First-principles data

[r²SCAN on HSE06 geometries] tetragonal GeO2, (Al_Ge + Si_Ge) complex, charge 0, spin 1/2, about Cs symmetry, nucleus: Ge with 6 O at 1.83 to 2.02 Å, 2.02 Å from the atom with the most spin: ⁷³Ge quadrupolar coupling constant = 21.6 MHz, integrated spin magnetization in the atom's Voronoi volume = -0.007 electrons